formula	symmetry	theory	remark	ΔE relative to R3m [meV/atom]
4H-SiC	P63mc	SCAN	doubtful: it includes the strain energy of another functional's geometry	-0.78